Task: estimate the DFT (PBEsol) result for the (010) facet of BaSI (space group C2/m) (6.4-Å-thick slab).
Answer: IP 4.53 eV

Task: estimate the HSE03 result for a two-dimensional (2D) nanosheet of Sn3Se2S4.
Answer: IP 6.96 eV

Q: What does HSE06 hybrid DFT give for the (010) facet of AlGa2P2Sb (space group Cm) (6.0-Å-thick slab)?
A: The IP is 5.64 eV.

Task: estimate the r2SCAN meta-GGA result for the (010) facet of Al2Ga2NP3 (space group Cm) (3.7-Å-thick slab).
Answer: IP 6.11 eV

Q: What does PBEsol+U give for the (001) facet of BiCuO3 (space group P2_1/c) (16.7-Å-thick slab)?
A: The IP is 5.57 eV.

Task: estimate the DFT (PBEsol) result for the (100) facet of ordered Mg0.5Hg0.25Zn0.25S (space group I-42m) (8.5-Å-thick slab).
Answer: IP 5.74 eV

Task: estimate the mBEEF result for the (010) facet of NbTaSnO6 (space group Cm) (3.8-Å-thick slab).
Answer: IP 6.87 eV

Task: estimate the DFT-LDA result for a two-dimensional (2D) nanosheet of SnLa2I2 (space group P-3m1) (3-layer).
Answer: IP 4.74 eV

Q: What does DFT (PBEsol) give for the (100) facet of SnAg2BeSe4 (space group I-4) (8.8-Å-thick slab)?
A: The IP is 4.84 eV.

Task: estimate the DFT-LDA result for a neutral Pt monovacancy (V_Pt) in a sheet of Pt2SnO6 (27 atoms/cell) (remark: doubtful).
Answer: IP 7.80 eV

Task: estimate the HSE06 hybrid DFT result for the (11-20) surface of SnGe4Se2Te3 (space group R3m) (8.3 Å film).
Answer: IP 4.89 eV

Q: What does HSE06 hybrid DFT give for the (11-20) facet of BiIr2O6 (space group P-31m) (5.3-Å-thick slab) (remark: not the ground state)?
A: The IP is 6.18 eV.

Q: What does optB86b-vdW give for a two-dimensional (2D) nanosheet of ZrTeS4 (space group P2/m) (4-layer)?
A: The IP is 6.06 eV.

Q: What does LAK give for the (001) facet of Ge2Si5 (space group C2/m) (H-passivated thin film, t = 17.6 Å)?
A: The IP is 4.66 eV.

Task: estimate the HSE06 hybrid DFT result for the (100) facet of GaSn2CuO4 (space group C2/m) (5.6-Å-thick slab).
Answer: IP 5.26 eV

Task: estimate the DFT-LDA result for a (110) surface slab of ordered In0.5Ga0.5As (roughly 8 angstroms thick).
Answer: IP 5.01 eV

Task: estimate the HLE16 result for the (100) facet of NbTlOF4 (space group C2) (4.6-Å-thick slab).
Answer: IP 10.11 eV

Task: estimate the DFT-LDA result for the (100) facet of AlCsCl4 (space group Pnma) (11.6-Å-thick slab).
Answer: IP 7.24 eV

Task: estimate the DFT-LDA result for a (100) surface slab of Tl3Na2Br5 (thickness: approx. 13 Å, indexing: ordered cell, substitution: In for outermost Tl).
Answer: IP 6.04 eV

Q: What does HSE06 hybrid DFT give for the (001) surface of SrMoO4 (space group P21/c) (10.5 Å film)?
A: The IP is 8.35 eV.

Task: estimate the r²SCAN+rVV10 result for the (010) surface of Ge2Sb2SeTe4 (space group Cm) (11.8 Å film).
Answer: IP 4.82 eV

Task: estimate the HISS result for the (010) facet of ordered Cd0.5Zn0.5S (space group Pmc2_1) (6.9-Å-thick slab).
Answer: IP 6.86 eV

Task: estimate the DFT (PBEsol) result for a (001) film of LiCaAs (about 8 Å thick, with Ba for the outermost Ca).
Answer: IP 1.90 eV

Q: What does r2SCAN meta-GGA give for the (11-20) facet of ordered Cd0.75Hg0.25S0.5Se0.5 (space group R3m) (8.4-Å-thick slab)?
A: The IP is 6.00 eV.